crystal  case  method  remark  change in electron barrier height, ΔΦ_B,n (positive = higher EWF) [eV]
interstitial H in a stack of monoclinic HfO2(010) between TiN(001) electrodes with 7.5 more O per nm²  2.1 Å from the electrode's outer plane at interface 1, 9.4×10¹³ per cm²  HSE06 hybrid DFT  one site in one model; only its sign was checked against measurements  -0.01